First-principles data

[RPBE] interstitial B at the Σ9 (221)[1-10] symmetric tilt grain boundary in CsCl-type NiAl, GB coverage: 1 B/(0.25 nm²), loading: tension along the GB normal, T: 0 K, lateral lattice: fixed, bicrystal: 56 sites, min. width: 4.0 Å, GB spacing: 14 Å (remark: not checked against measurements; a lower structure of the boundary may exist; the boundary with B gave way in part first, so it may depend much on the loading steps): relative change in ideal tensile strength, (σ_max − σ_max(clean GB))/σ_max(clean GB) = -12.4 %
[RPBE] fcc Cu Σ5(210)[001] symmetric tilt grain boundary with substitutional S, GB coverage: 1 S/(0.14 nm²), loading: tension along the GB normal, T: 0 K, lateral lattice: fixed, bicrystal: 30 sites, min. width: 3.6 Å, GB spacing: 12 Å (remark: not checked against measurements; less sure, as a step didn't converge; the boundary with S gave way in part first, so it may depend much on the loading steps): relative change in ideal tensile strength, (σ_max − σ_max(clean GB))/σ_max(clean GB) = -32.9 %